First-principles data

Compound & Case & Method & Remark & d(O_ads–Hf_surf), shortest [angstrom] & d(H_ads–O_surf), shortest [angstrom] & Relative lengthening of the molecule's most elongated O-H bond upon adsorption [%] & Total Bader charge of the adsorbed molecule [e] \\
\hline
amorphous HfO2 with 6.7×10¹⁴ OH/cm² & H2O adsorbed on a full inhibitor layer of benzotriazole (bound by benzotriazole + OH* → C6H4N3* + H2O; 4.2 per nm²), slab cell with a surface area of 1.19 nm² & r²SCAN+rVV10 & one patch of a glass that a learned potential made & 2.27 & 1.59 & 5 & 0.01 \\